Within DFT (r2SCAN), MgCdSiGeO6 [R3, #146] is found to have a hole mass (harmonic mean over directions) of 2.085 m_e.

Within DFT-PBEsol, Li4NCl [R-3m, #166] (-2% biaxial strain in the (0001) plane) (remark: doubtful) is found to have a hole mass (harmonic mean over directions) of 0.991 m_e.

SnSi4C5 [P3m1, #156] (+4.5% uniaxial strain along [11-20]) was studied in GFN1-xTB (tight binding), where its hole mass (harmonic mean over directions) equals 1.051 m_e, its energy relative to the unstrained cell equals 23.68 meV/atom and its uniaxial stress, positive in tension equals 14.16 GPa.

W4Se5Te3 [Cm, #8] (-0.75% uniaxial strain along [001]) was studied in PBE+D3(BJ), where its hole mass (harmonic mean over directions) equals 1.052 m_e, its energy relative to the unstrained cell equals 0.640 meV/atom and its uniaxial stress, positive in tension equals -1.277 GPa.